Task: estimate the PBEsol result for the (110) surface of CoNi2Cu (P4/mmm) (5.2 Å film).
Answer: surface energy γ 2.6 J/m²

Task: estimate the r2SCAN result for the hexagonal strontium ruthenium oxide SrRu2O6(10-11) surface (P63/mcm, no. 193) (4.1 Å film).
Answer: surface energy γ 0.8 J/m²

Task: estimate the MACE-MPA-0 (machine-learned potential) result for the tetragonal intermetallic CoCu3Al4(110) surface (P4/mmm, no. 123) (6.2 Å film).
Answer: surface energy γ 1.2 J/m²

Task: estimate the HSE06 result for the rhombohedral hafnium tungsten titanium carbide Hf2WTiC4(11-20) surface (R3m, no. 160) (7.9 Å film) (remark: doubtful: it includes the strain energy of another functional's geometry).
Answer: surface energy γ 3.5 J/m²

Q: What does LDA give for the tetragonal intermetallic Hf3TaRh2(110) surface (P4/mmm, no. 123) (9.2 Å film) (remark: doubtful: it includes the strain energy of another functional's geometry)?
A: The surface energy γ is 2.1 J/m².

Task: estimate the r2SCAN result for the tetragonal intermetallic ZrV2Ru3(110) surface (P4/mmm, no. 123) (6.3 Å film).
Answer: surface energy γ 2.5 J/m²

Q: What does MACE-MPA-0 (machine-learned potential) give for the cubic titanium copper oxide Ti3Cu2O(001) surface (P4132, no. 213) (5.0 Å film)?
A: The surface energy γ is 1.9 J/m².

Task: estimate the rVV10 result for the NaCl-type uranium arsenide(001) surface (17.1 Å film) (remark: doubtful: it includes the strain energy of another functional's geometry).
Answer: surface energy γ 1.0 J/m²

Q: What does HSE06 give for the (10-10) surface of Mg3Y3CuZn2 (P-62m) (19.2 Å film) (remark: doubtful: it includes the strain energy of another functional's geometry)?
A: The surface energy γ is 1.3 J/m².

Task: estimate the HISS result for the monoclinic rhodium niobium oxide RhNbO4(010) surface (P2/c, no. 13) (11.4 Å film) (remark: doubtful: it includes the strain energy of another functional's geometry).
Answer: surface energy γ 1.7 J/m²

Task: estimate the PBEsol result for the monoclinic indium tin iodide InSnI3(110) surface (C2/m, no. 12) (12.9 Å film).
Answer: surface energy γ 0.2 J/m²

Task: estimate the PET-OMAD-S+D3(BJ) (machine-learned potential) result for the trigonal ordered AlP0.25As0.25Sb0.5(11-20) surface (P3m1, no. 156) (10.3 Å film).
Answer: surface energy γ 0.8 J/m²